Relaxed structures from a DFT study of Ni on Si's site at the C core of the basal 90° Shockley partial in SiC (P63mc)

They can include metastable forms and reference structures, such as a clean host or a free molecule. Learned potentials proposed many of the starting structures, and made any amorphous part.

The defect in the dipole's cell (C448NiSi447, charge -1, net moment 3 μB), relaxed in r2SCAN:
896
Lattice="19.5304 -20.1947 -1.4829 17.7455 20.1947 1.5496 0 0 12.3107" pbc="T T T"
C 7.016 -2.975 -0.076
Si 5.339 -2.25 -0.098
C 19.104 -17.97 -0.035
Si 20.904 -17.346 -0.034
C 20.985 -15.451 -0.01
C 15.69 -15.425 -0.015
Si 17.464 -14.802 -0.009
Si 22.779 -14.828 -0.003
C 17.5 -12.908 0.013
C 22.815 -12.921 0.023
Si 15.737 -12.276 0.014
Si 21.043 -12.287 0.021
Si 26.391 -12.313 0.046
C 10.429 -10.418 0.024
C 15.736 -10.397 0.033
C 21.052 -10.391 0.04
Si 13.963 -9.778 0.033
Si 19.272 -9.76 0.04
Si 24.62 -9.747 0.049
C 8.648 -7.955 0.007
Si 10.421 -7.356 0.038
C 31.813 -5.315 0.027
Si 6.939 -4.849 -0.028
Si 28.179 -4.574 0.036
C 33.736 -2.811 -0.008
C 28.17 -2.6 0.001
Si 31.968 -2.149 -0.023
C 26.399 -10.393 0.052
C 13.941 -7.901 0.051
C 19.25 -7.864 0.06
C 24.615 -7.829 0.065
C 29.973 -7.821 0.051
Si 15.696 -7.259 0.059
Si 21.022 -7.23 0.066
Si 26.399 -7.176 0.066
C 10.412 -5.512 0.062
C 15.646 -5.379 0.082
C 20.968 -5.339 0.087
C 26.383 -5.254 0.08
Si 12.138 -4.815 0.083
Si 17.391 -4.727 0.089
Si 22.737 -4.692 0.095
C 12.085 -2.94 0.128
C 17.281 -2.837 0.112
C 22.621 -2.799 0.125
Si 15.482 -2.218 0.123
Si 20.792 -2.187 0.118
Si 26.225 -2.075 0.132
C 15.275 -0.335 0.138
C 20.578 -0.304 0.137
Si 18.769 0.321 0.127
Si 10.322 -2.401 0.155
Si 13.432 0.269 0.201
Si 24.046 0.369 0.195
C 25.842 -0.22 0.3
C 9.866 -0.594 0.407
C 8.344 -0.553 1.122
C 29.622 -0.194 1.302
C 2.932 -0.318 1.414
Si 4.766 0.292 1.371
Si 31.412 0.386 1.424
C 4.94 2.184 1.433
Si 6.786 2.763 1.443
Si 18.246 -17.333 1.506
C 23.658 -15.471 1.533
C 18.329 -15.441 1.527
Si 14.834 -14.777 1.527
Si 20.112 -14.813 1.532
C 14.857 -12.895 1.549
Si 7.768 -7.351 1.539
C 7.78 -5.498 1.523
C 4.437 -2.876 1.451
C 30.999 -2.758 1.529
Si 7.901 -2.386 1.452
Si 2.716 -2.213 1.453
Si 34.671 -2.185 1.525
Si 29.209 -2.05 1.5
C 34.88 -0.291 1.488
Si 36.685 0.333 1.5
C 31.587 2.275 1.497
Si 33.361 2.882 1.511
Si 28.166 3.02 1.525
C 6.822 4.677 1.496
C 28.179 4.868 1.54
Si 29.949 5.451 1.538
C 12.207 9.782 1.55
Si 10.43 10.44 1.543
C 15.8 12.311 1.53
C 21.1 12.283 1.535
Si 17.585 12.932 1.528
Si 22.873 12.888 1.537
Si 12.242 12.976 1.528
C 17.645 14.825 1.506
C 22.91 14.764 1.514
Si 14.1 15.486 1.503
Si 19.436 15.452 1.502
C 19.554 17.349 1.472
Si 17.812 17.996 1.471
C 20.152 -12.913 1.555
C 25.489 -12.944 1.577
Si 13.092 -12.272 1.551
Si 18.384 -12.283 1.556
Si 23.714 -12.295 1.568
C 13.088 -10.407 1.568
C 18.389 -10.395 1.575
C 23.725 -10.388 1.584
Si 11.313 -9.806 1.566
Si 16.613 -9.764 1.576
Si 21.943 -9.755 1.583
Si 27.292 -9.745 1.594
C 11.302 -7.947 1.577
C 16.588 -7.876 1.596
C 21.928 -7.85 1.602
C 27.296 -7.816 1.601
Si 13.052 -7.294 1.593
Si 18.351 -7.242 1.602
Si 23.706 -7.209 1.607
Si 29.08 -7.169 1.589
C 13.018 -5.424 1.619
C 18.295 -5.356 1.624
C 23.665 -5.31 1.627
C 29.093 -5.233 1.576
Si 9.544 -4.915 1.603
Si 14.754 -4.753 1.627
Si 20.052 -4.713 1.63
Si 30.925 -4.659 1.563
Si 25.445 -4.645 1.63
C 10.492 2.179 1.612
C 15.937 2.201 1.646
C 21.249 2.229 1.645
C 26.431 2.389 1.638
Si 12.276 2.755 1.634
Si 17.696 2.834 1.638
Si 22.986 2.876 1.645
C 12.243 4.682 1.598
C 17.615 4.726 1.61
C 22.921 4.76 1.61
Si 8.631 5.291 1.56
Si 14.017 5.332 1.6
Si 19.377 5.363 1.606
Si 24.663 5.43 1.596
C 8.636 7.227 1.554
C 13.995 7.244 1.577
C 19.34 7.257 1.583
C 24.643 7.299 1.578
C 29.955 7.319 1.559
Si 12.205 7.865 1.568
Si 17.558 7.878 1.578
Si 22.868 7.893 1.579
Si 28.18 7.921 1.562
C 17.551 9.771 1.557
C 22.856 9.765 1.563
Si 15.776 10.408 1.55
Si 21.089 10.396 1.556
Si 26.397 10.379 1.566
C 9.559 -3.091 1.665
C 14.661 -2.874 1.657
C 19.935 -2.822 1.654
C 25.351 -2.745 1.668
Si 12.877 -2.25 1.673
Si 18.124 -2.201 1.654
Si 23.486 -2.157 1.668
C 12.661 -0.413 1.733
C 17.924 -0.317 1.667
C 23.22 -0.279 1.72
Si 16.102 0.305 1.678
Si 21.417 0.338 1.681
Si 26.624 0.544 1.882
Ni 10.665 0.179 1.956
Si 7.51 0.205 2.769
Si 28.833 0.548 2.805
C 5.62 -0.362 2.881
C 19.104 -17.97 3.043
Si 20.904 -17.346 3.044
Si 6.936 -4.854 3.047
C 7.009 -2.985 2.997
Si 5.335 -2.253 2.978
C 32.238 -0.262 2.977
Si 2.076 0.32 2.961
Si 34.037 0.349 3.022
C 7.685 2.102 2.977
C 2.242 2.213 2.983
C 34.206 2.239 3.048
C 29.009 2.394 3.042
Si 4.06 2.824 2.979
Si 30.768 2.943 3.044
Si 5.934 5.331 3.035
C 14.976 14.842 3.045
C 20.29 14.807 3.046
Si 22.072 15.423 3.043
Si 16.779 15.466 3.041
C 16.895 17.363 3.015
C 20.984 -15.451 3.068
C 15.69 -15.425 3.063
Si 17.464 -14.802 3.069
Si 22.779 -14.828 3.075
C 17.5 -12.908 3.091
C 22.815 -12.921 3.1
Si 15.737 -12.276 3.091
Si 21.043 -12.287 3.099
Si 26.39 -12.313 3.124
C 10.429 -10.418 3.102
C 15.736 -10.397 3.11
C 21.052 -10.391 3.118
C 26.399 -10.393 3.129
Si 13.962 -9.778 3.111
Si 19.272 -9.76 3.118
Si 24.62 -9.747 3.127
C 8.648 -7.954 3.084
C 13.941 -7.901 3.129
C 19.25 -7.864 3.138
C 24.615 -7.829 3.142
C 29.973 -7.822 3.129
Si 10.42 -7.355 3.115
Si 15.695 -7.258 3.138
Si 21.022 -7.23 3.144
Si 26.399 -7.176 3.144
C 10.411 -5.511 3.14
C 31.813 -5.315 3.104
Si 28.179 -4.574 3.113
C 33.736 -2.811 3.07
C 28.17 -2.6 3.078
Si 31.968 -2.149 3.054
Si 9.556 2.684 3.114
C 9.524 4.64 3.121
C 14.935 4.71 3.145
C 25.546 4.831 3.136
C 30.813 4.816 3.072
Si 11.32 5.295 3.125
Si 16.706 5.351 3.143
Si 22.029 5.38 3.145
Si 27.3 5.466 3.09
C 11.311 7.225 3.108
C 16.672 7.252 3.12
C 21.996 7.266 3.122
C 27.295 7.325 3.1
Si 9.531 7.867 3.094
Si 14.884 7.873 3.113
Si 20.219 7.882 3.118
Si 25.52 7.912 3.113
C 9.537 9.793 3.083
C 14.883 9.775 3.093
C 20.207 9.767 3.098
C 25.511 9.771 3.106
Si 13.105 10.418 3.086
Si 18.438 10.403 3.092
Si 23.738 10.385 3.099
C 13.127 12.331 3.069
C 18.458 12.299 3.07
C 23.739 12.257 3.081
Si 14.92 12.945 3.065
Si 20.235 12.918 3.069
C 15.645 -5.379 3.163
C 20.968 -5.339 3.165
C 26.384 -5.254 3.158
Si 12.133 -4.806 3.16
Si 17.39 -4.726 3.167
Si 22.737 -4.692 3.172
C 12.072 -2.924 3.205
C 17.279 -2.836 3.192
C 22.621 -2.799 3.202
Si 10.306 -2.378 3.225
Si 15.478 -2.215 3.197
Si 20.792 -2.187 3.196
Si 26.225 -2.075 3.21
C 15.263 -0.333 3.231
C 20.578 -0.304 3.216
Si 13.404 0.273 3.242
Si 18.768 0.322 3.205
C 13.238 2.171 3.188
C 18.605 2.215 3.181
C 23.867 2.26 3.19
Si 15.008 2.812 3.176
Si 20.354 2.85 3.178
Si 25.569 2.97 3.175
C 20.276 4.737 3.15
Si 24.047 0.369 3.273
C 25.842 -0.22 3.378
C 9.779 -0.608 3.656
C 8.268 -0.582 4.231
C 29.622 -0.194 4.38
Si 4.762 0.29 4.447
C 4.436 -2.878 4.53
Si 7.872 -2.41 4.538
Si 2.714 -2.214 4.531
C 2.93 -0.319 4.492
Si 31.412 0.386 4.502
C 4.938 2.182 4.511
Si 6.784 2.764 4.519
C 19.554 17.349 4.549
Si 17.812 17.996 4.548
C 18.007 19.891 4.522
Si 18.246 -17.333 4.584
C 23.657 -15.471 4.61
C 18.329 -15.441 4.605
Si 14.834 -14.777 4.605
Si 20.112 -14.813 4.61
C 14.857 -12.895 4.627
C 20.151 -12.913 4.633
Si 13.092 -12.272 4.628
Si 18.384 -12.283 4.633
Si 23.714 -12.295 4.645
C 13.088 -10.407 4.645
Si 11.313 -9.806 4.643
Si 7.766 -7.352 4.617
C 7.777 -5.499 4.602
Si 30.925 -4.659 4.64
C 30.999 -2.758 4.607
Si 34.671 -2.185 4.602
Si 29.209 -2.05 4.577
C 34.88 -0.291 4.566
Si 36.685 0.333 4.578
C 31.587 2.275 4.575
Si 33.361 2.882 4.589
Si 28.166 3.02 4.602
C 6.82 4.677 4.574
C 28.179 4.868 4.618
Si 8.629 5.29 4.636
Si 29.949 5.451 4.616
C 8.635 7.226 4.634
C 29.954 7.319 4.636
Si 12.203 7.864 4.645
Si 28.18 7.921 4.64
C 12.207 9.781 4.627
C 17.551 9.771 4.634
C 22.856 9.764 4.641
Si 10.43 10.44 4.62
Si 15.776 10.408 4.628
Si 21.089 10.396 4.634
Si 26.397 10.38 4.644
C 15.8 12.311 4.608
C 21.099 12.282 4.612
Si 17.585 12.931 4.605
Si 22.872 12.886 4.614
Si 12.242 12.976 4.605
C 17.645 14.825 4.584
C 22.908 14.761 4.591
Si 14.1 15.486 4.58
Si 19.436 15.452 4.58
C 25.488 -12.944 4.655
C 18.389 -10.395 4.653
C 23.725 -10.388 4.661
Si 16.613 -9.764 4.654
Si 21.943 -9.754 4.661
Si 27.292 -9.746 4.671
C 11.302 -7.947 4.655
C 16.588 -7.877 4.674
C 21.928 -7.85 4.679
C 27.296 -7.816 4.679
Si 13.052 -7.293 4.669
Si 18.351 -7.242 4.68
Si 23.706 -7.209 4.684
Si 29.08 -7.169 4.667
C 13.016 -5.421 4.694
C 18.295 -5.356 4.702
C 23.665 -5.31 4.705
C 29.093 -5.233 4.654
Si 9.541 -4.918 4.681
Si 14.748 -4.748 4.703
Si 20.052 -4.713 4.708
Si 25.445 -4.645 4.708
C 9.547 -3.094 4.746
C 14.647 -2.858 4.734
C 19.935 -2.821 4.732
C 25.352 -2.745 4.746
Si 12.857 -2.253 4.75
Si 18.123 -2.2 4.731
Si 23.486 -2.156 4.746
C 17.924 -0.316 4.747
C 10.51 2.097 4.723
C 15.937 2.203 4.723
C 21.249 2.229 4.722
C 26.431 2.389 4.716
Si 12.302 2.768 4.713
Si 17.696 2.835 4.715
Si 22.986 2.876 4.722
C 12.237 4.676 4.677
C 17.615 4.726 4.687
C 22.921 4.76 4.688
Si 14.018 5.33 4.676
Si 19.377 5.364 4.684
Si 24.663 5.43 4.674
C 13.992 7.242 4.654
C 19.339 7.257 4.66
C 24.643 7.299 4.655
Si 17.558 7.878 4.655
Si 22.868 7.893 4.657
C 12.568 -0.374 4.829
C 23.22 -0.279 4.798
Si 16.104 0.308 4.754
Si 21.418 0.338 4.758
Si 10.702 0.201 4.966
Si 26.624 0.544 4.96
Si 7.478 0.197 5.841
Si 28.833 0.548 5.883
C 5.608 -0.363 5.966
Si 2.074 0.32 6.039
C 19.104 -17.97 6.121
Si 20.903 -17.346 6.122
C 20.984 -15.451 6.145
C 15.69 -15.425 6.14
Si 17.464 -14.802 6.147
Si 6.932 -4.859 6.129
C 7 -2.993 6.087
C 33.736 -2.81 6.148
Si 5.329 -2.257 6.06
Si 31.968 -2.149 6.132
C 32.238 -0.262 6.054
Si 34.037 0.349 6.099
C 7.682 2.102 6.052
C 2.241 2.212 6.061
C 34.206 2.239 6.125
C 29.009 2.394 6.119
Si 4.058 2.824 6.057
Si 30.768 2.943 6.122
C 30.813 4.816 6.149
Si 5.933 5.331 6.112
C 13.127 12.331 6.147
C 18.457 12.299 6.148
Si 14.92 12.945 6.143
Si 20.234 12.918 6.147
C 14.976 14.842 6.123
C 20.289 14.806 6.124
Si 22.071 15.421 6.121
Si 16.779 15.465 6.119
C 16.895 17.363 6.093
Si 22.778 -14.828 6.152
C 17.5 -12.908 6.168
C 22.815 -12.921 6.178
Si 15.737 -12.276 6.169
Si 21.043 -12.287 6.176
Si 26.39 -12.314 6.201
C 10.429 -10.418 6.179
C 15.736 -10.397 6.188
C 21.052 -10.391 6.195
C 26.399 -10.394 6.207
Si 13.962 -9.777 6.188
Si 19.272 -9.76 6.196
Si 24.62 -9.747 6.204
C 8.648 -7.954 6.162
C 13.94 -7.9 6.205
C 19.25 -7.864 6.215
C 24.616 -7.829 6.22
C 29.973 -7.821 6.206
Si 10.42 -7.356 6.194
Si 15.695 -7.256 6.214
Si 21.022 -7.23 6.221
Si 26.399 -7.176 6.221
C 10.412 -5.511 6.218
C 15.643 -5.375 6.238
C 20.968 -5.339 6.242
C 26.384 -5.254 6.236
C 31.813 -5.315 6.182
Si 12.136 -4.813 6.238
Si 17.39 -4.726 6.244
Si 22.737 -4.692 6.25
Si 28.179 -4.574 6.191
C 28.17 -2.6 6.156
Si 9.546 2.692 6.214
C 9.526 4.63 6.195
C 14.935 4.711 6.223
C 20.276 4.737 6.228
C 25.546 4.831 6.213
Si 11.32 5.295 6.206
Si 16.707 5.352 6.22
Si 22.029 5.381 6.222
Si 27.301 5.466 6.168
C 11.31 7.223 6.186
C 16.671 7.252 6.197
C 21.996 7.266 6.199
C 27.295 7.325 6.177
Si 9.531 7.867 6.171
Si 14.884 7.872 6.19
Si 20.219 7.882 6.196
Si 25.52 7.912 6.19
C 9.537 9.793 6.16
C 14.882 9.774 6.17
C 20.207 9.766 6.176
C 25.511 9.771 6.184
Si 13.105 10.417 6.163
Si 18.438 10.403 6.17
Si 23.737 10.384 6.177
C 23.738 12.256 6.158
C 12.078 -2.929 6.284
C 17.275 -2.835 6.268
C 22.621 -2.799 6.28
Si 10.312 -2.398 6.308
Si 15.476 -2.217 6.274
Si 20.792 -2.187 6.274
Si 26.225 -2.075 6.287
C 15.252 -0.333 6.302
C 20.578 -0.303 6.293
Si 13.419 0.279 6.341
Si 18.769 0.323 6.282
C 13.244 2.173 6.271
C 18.605 2.215 6.258
C 23.867 2.26 6.267
Si 15.016 2.816 6.256
Si 20.355 2.85 6.256
Si 25.57 2.97 6.252
Si 24.047 0.369 6.35
C 25.842 -0.22 6.456
C 9.886 -0.568 6.63
C 8.302 -0.56 7.274
C 29.622 -0.194 7.457
Si 4.756 0.292 7.528
C 4.433 -2.878 7.61
Si 7.888 -2.394 7.606
Si 2.712 -2.214 7.61
C 2.927 -0.319 7.571
C 34.88 -0.291 7.644
Si 31.412 0.386 7.579
C 4.937 2.184 7.589
Si 6.781 2.766 7.597
C 19.554 17.349 7.627
Si 17.812 17.996 7.626
C 18.006 19.891 7.599
Si 18.246 -17.333 7.662
C 23.657 -15.47 7.688
C 18.329 -15.441 7.682
Si 14.834 -14.777 7.683
Si 20.112 -14.813 7.688
C 14.857 -12.895 7.704
C 20.151 -12.913 7.711
C 25.488 -12.943 7.732
Si 13.092 -12.272 7.706
Si 18.384 -12.283 7.711
Si 23.713 -12.295 7.723
C 13.088 -10.407 7.723
C 18.388 -10.394 7.73
C 23.725 -10.388 7.739
Si 11.313 -9.807 7.721
Si 16.613 -9.764 7.731
Si 21.942 -9.754 7.738
Si 27.292 -9.745 7.749
C 11.302 -7.948 7.732
Si 7.768 -7.352 7.696
Si 13.053 -7.295 7.747
Si 29.08 -7.169 7.744
C 7.78 -5.499 7.681
C 29.093 -5.233 7.732
Si 30.925 -4.659 7.718
C 30.999 -2.757 7.684
Si 34.671 -2.185 7.68
Si 29.209 -2.05 7.655
Si 36.685 0.333 7.656
C 31.587 2.275 7.653
Si 33.361 2.882 7.666
Si 28.166 3.02 7.68
C 6.82 4.678 7.651
C 28.179 4.868 7.696
Si 8.629 5.288 7.715
Si 29.949 5.451 7.694
C 8.636 7.224 7.709
C 13.992 7.241 7.732
C 19.339 7.257 7.738
C 24.643 7.299 7.733
C 29.954 7.319 7.714
Si 12.203 7.864 7.723
Si 17.558 7.878 7.733
Si 22.869 7.893 7.735
Si 28.18 7.921 7.718
C 12.207 9.781 7.705
C 17.551 9.771 7.712
C 22.856 9.764 7.719
Si 10.43 10.441 7.698
Si 15.776 10.407 7.706
Si 21.088 10.395 7.712
Si 26.397 10.379 7.722
C 15.8 12.31 7.685
C 21.098 12.281 7.69
Si 17.585 12.931 7.683
Si 22.871 12.885 7.692
Si 12.243 12.976 7.683
C 17.644 14.824 7.662
C 22.905 14.759 7.67
Si 14.1 15.486 7.658
Si 19.436 15.452 7.658
C 16.588 -7.875 7.75
C 21.928 -7.85 7.757
C 27.296 -7.816 7.756
Si 18.351 -7.242 7.757
Si 23.706 -7.209 7.762
C 13.018 -5.424 7.772
C 18.294 -5.355 7.779
C 23.665 -5.31 7.782
Si 9.543 -4.915 7.758
Si 14.75 -4.749 7.782
Si 20.052 -4.713 7.785
Si 25.445 -4.645 7.786
C 9.556 -3.087 7.823
C 14.65 -2.859 7.813
C 19.934 -2.821 7.809
C 25.352 -2.745 7.823
Si 12.863 -2.256 7.832
Si 18.122 -2.201 7.808
Si 23.486 -2.156 7.823
C 17.921 -0.316 7.822
Si 16.102 0.308 7.832
Si 21.419 0.338 7.836
C 10.51 2.09 7.804
C 15.938 2.202 7.801
C 21.25 2.229 7.8
C 26.431 2.389 7.793
Si 12.303 2.769 7.799
Si 17.699 2.836 7.793
Si 22.986 2.876 7.8
C 12.237 4.675 7.756
C 17.615 4.726 7.765
C 22.921 4.76 7.765
Si 14.019 5.33 7.756
Si 19.378 5.364 7.762
Si 24.663 5.43 7.751
C 12.578 -0.374 7.913
C 23.221 -0.279 7.875
Si 26.624 0.544 8.038
Si 10.705 0.189 8.06
Si 7.495 0.206 8.912
C 5.618 -0.36 9.038
Si 28.833 0.548 8.961
Si 5.335 -2.253 9.136
C 32.238 -0.262 9.132
Si 2.075 0.321 9.118
C 7.685 2.107 9.127
C 2.241 2.213 9.139
Si 4.058 2.825 9.135
C 19.104 -17.97 9.199
Si 20.903 -17.346 9.2
C 20.984 -15.451 9.223
C 15.69 -15.425 9.218
Si 17.464 -14.802 9.224
Si 22.779 -14.827 9.231
C 17.5 -12.908 9.246
Si 15.737 -12.276 9.247
C 8.648 -7.955 9.24
Si 6.936 -4.852 9.205
C 7.01 -2.981 9.158
C 33.736 -2.811 9.225
C 28.17 -2.6 9.234
Si 31.968 -2.149 9.21
Si 34.037 0.349 9.177
C 34.206 2.239 9.203
C 29.009 2.394 9.197
Si 30.768 2.943 9.199
C 30.813 4.816 9.227
Si 5.932 5.333 9.191
Si 27.301 5.466 9.246
Si 9.531 7.869 9.248
C 9.538 9.794 9.237
C 14.882 9.774 9.248
Si 13.105 10.418 9.241
Si 18.438 10.403 9.247
C 13.127 12.331 9.224
C 18.457 12.299 9.226
C 23.739 12.257 9.236
Si 14.92 12.945 9.221
Si 20.234 12.918 9.225
C 14.976 14.842 9.201
C 20.288 14.806 9.202
Si 22.07 15.421 9.2
Si 16.779 15.466 9.197
C 16.895 17.363 9.171
C 22.815 -12.921 9.256
Si 21.043 -12.287 9.254
Si 26.389 -12.311 9.278
C 10.429 -10.418 9.257
C 15.736 -10.397 9.265
C 21.052 -10.391 9.273
C 26.398 -10.392 9.284
Si 13.963 -9.778 9.265
Si 19.272 -9.76 9.273
Si 24.619 -9.746 9.282
C 13.941 -7.901 9.283
C 19.25 -7.864 9.293
C 24.615 -7.829 9.298
C 29.973 -7.821 9.284
Si 10.421 -7.357 9.27
Si 15.695 -7.257 9.292
Si 21.022 -7.23 9.299
Si 26.399 -7.176 9.299
C 10.413 -5.513 9.293
C 15.644 -5.376 9.316
C 20.968 -5.339 9.32
C 26.384 -5.254 9.313
C 31.813 -5.315 9.26
Si 12.138 -4.816 9.316
Si 17.39 -4.726 9.322
Si 22.737 -4.692 9.327
Si 28.179 -4.574 9.269
C 17.277 -2.835 9.345
C 13.245 2.173 9.35
C 18.606 2.215 9.336
C 23.867 2.26 9.345
Si 9.549 2.694 9.299
Si 15.017 2.816 9.336
Si 20.355 2.85 9.334
Si 25.57 2.97 9.33
C 9.527 4.633 9.271
C 14.936 4.711 9.301
C 20.276 4.737 9.305
C 25.546 4.831 9.291
Si 11.321 5.297 9.287
Si 16.708 5.352 9.299
Si 22.03 5.381 9.3
C 11.31 7.224 9.264
C 16.671 7.252 9.275
C 21.996 7.266 9.277
C 27.295 7.325 9.255
Si 14.884 7.872 9.269
Si 20.219 7.882 9.274
Si 25.52 7.912 9.268
C 20.207 9.766 9.254
C 25.511 9.771 9.262
Si 23.738 10.385 9.255
C 12.084 -2.934 9.362
C 22.621 -2.799 9.357
Si 10.32 -2.402 9.393
Si 15.478 -2.217 9.355
Si 20.792 -2.187 9.351
Si 26.225 -2.075 9.365
C 15.257 -0.333 9.38
C 20.579 -0.304 9.369
Si 13.424 0.278 9.431
Si 18.771 0.322 9.358
Si 24.047 0.369 9.428
C 25.842 -0.22 9.533
C 9.902 -0.567 9.7
C 8.311 -0.558 10.342
C 29.622 -0.194 10.535
C 2.933 -0.318 10.649
Si 4.767 0.293 10.606
Si 18.246 -17.333 10.74
C 4.438 -2.876 10.687
Si 7.898 -2.39 10.681
Si 2.716 -2.213 10.687
Si 29.209 -2.05 10.733
C 34.88 -0.291 10.721
Si 36.685 0.333 10.734
Si 31.412 0.386 10.657
C 4.939 2.185 10.666
C 31.587 2.275 10.73
Si 6.783 2.768 10.676
Si 33.361 2.882 10.744
C 6.82 4.68 10.727
C 17.644 14.825 10.74
C 22.908 14.762 10.747
Si 14.1 15.486 10.736
Si 19.436 15.452 10.736
C 19.553 17.349 10.706
Si 17.812 17.996 10.705
C 18.006 19.892 10.678
C 23.658 -15.471 10.766
C 18.329 -15.441 10.76
Si 14.834 -14.777 10.761
Si 20.112 -14.812 10.765
C 14.857 -12.895 10.782
C 20.152 -12.913 10.788
C 25.489 -12.943 10.81
Si 13.092 -12.272 10.784
Si 18.384 -12.283 10.789
Si 23.714 -12.295 10.801
C 13.088 -10.407 10.8
C 18.389 -10.395 10.808
C 23.725 -10.388 10.817
Si 11.313 -9.807 10.799
Si 16.613 -9.765 10.808
Si 21.943 -9.754 10.816
Si 27.292 -9.745 10.827
C 11.302 -7.948 10.81
C 16.588 -7.877 10.828
C 21.928 -7.85 10.834
C 27.296 -7.815 10.834
Si 7.767 -7.351 10.773
Si 13.053 -7.296 10.825
Si 18.351 -7.242 10.834
Si 23.706 -7.209 10.84
Si 29.08 -7.169 10.822
C 7.779 -5.498 10.757
C 29.093 -5.233 10.809
Si 9.544 -4.92 10.833
Si 30.925 -4.659 10.796
C 30.999 -2.757 10.762
Si 34.67 -2.185 10.758
Si 28.166 3.02 10.758
C 12.238 4.676 10.834
C 17.615 4.726 10.842
C 22.921 4.76 10.843
C 28.179 4.868 10.773
Si 8.628 5.298 10.79
Si 14.019 5.33 10.835
Si 19.378 5.364 10.839
Si 24.663 5.43 10.829
Si 29.949 5.451 10.771
C 8.634 7.23 10.783
C 13.992 7.242 10.81
C 19.34 7.257 10.816
C 24.643 7.299 10.811
C 29.955 7.319 10.792
Si 12.204 7.866 10.801
Si 17.558 7.879 10.811
Si 22.869 7.893 10.812
Si 28.18 7.921 10.795
C 12.207 9.782 10.782
C 17.551 9.771 10.79
C 22.856 9.765 10.796
Si 10.43 10.441 10.776
Si 15.776 10.408 10.783
Si 21.089 10.396 10.79
Si 26.397 10.379 10.8
C 15.8 12.311 10.763
C 21.099 12.282 10.768
Si 17.585 12.932 10.761
Si 22.872 12.887 10.77
Si 12.242 12.976 10.761
C 13.019 -5.427 10.85
C 18.295 -5.356 10.856
C 23.665 -5.309 10.86
Si 14.751 -4.751 10.861
Si 20.053 -4.713 10.863
Si 25.445 -4.645 10.863
C 9.559 -3.099 10.895
C 14.653 -2.861 10.891
C 19.936 -2.821 10.886
C 25.352 -2.745 10.901
Si 12.865 -2.256 10.914
Si 18.125 -2.201 10.886
Si 23.486 -2.157 10.901
C 17.928 -0.316 10.896
Si 16.111 0.307 10.909
Si 21.418 0.338 10.913
C 10.508 2.095 10.878
C 15.94 2.202 10.878
C 21.249 2.229 10.878
C 26.431 2.389 10.871
Si 12.302 2.766 10.881
Si 17.698 2.836 10.871
Si 22.986 2.876 10.878
C 12.581 -0.376 10.991
C 23.22 -0.279 10.953
Si 26.624 0.544 11.115
Si 10.704 0.194 11.159
Si 7.518 0.213 11.996
Si 28.833 0.548 12.038
C 5.628 -0.358 12.118
C 32.238 -0.262 12.21
Si 2.076 0.321 12.195
C 7.689 2.112 12.203
C 2.242 2.213 12.216
Si 4.06 2.825 12.213
C 16.895 17.363 12.249
Si 34.037 0.349 12.255
C 34.206 2.239 12.281
C 29.009 2.394 12.275
Si 30.768 2.943 12.277
C 9.523 4.653 12.338
C 30.813 4.816 12.305
Si 5.934 5.331 12.269
Si 27.3 5.466 12.323
C 11.312 7.228 12.341
C 27.295 7.325 12.333
Si 9.531 7.868 12.326
Si 14.885 7.873 12.347
Si 25.52 7.912 12.346
C 9.537 9.794 12.315
C 14.883 9.775 12.325
C 20.207 9.767 12.332
C 25.511 9.771 12.34
Si 13.105 10.418 12.319
Si 18.438 10.403 12.325
Si 23.738 10.385 12.332
C 13.127 12.331 12.302
C 18.458 12.299 12.303
C 23.739 12.257 12.314
Si 14.92 12.945 12.298
Si 20.235 12.918 12.302
C 14.976 14.842 12.278
C 20.29 14.807 12.28
Si 22.072 15.423 12.278
Si 16.779 15.466 12.274
C 13.246 2.169 12.425
C 18.605 2.214 12.414
C 23.867 2.26 12.423
Si 9.555 2.716 12.376
Si 15.012 2.814 12.413
Si 20.355 2.85 12.412
Si 25.569 2.97 12.408
C 14.937 4.711 12.379
C 20.276 4.737 12.383
C 25.546 4.831 12.369
Si 11.321 5.301 12.365
Si 16.707 5.351 12.376
Si 22.029 5.38 12.378
C 16.672 7.252 12.352
C 21.996 7.266 12.355
Si 20.219 7.882 12.352
C 18.007 19.892 13.755
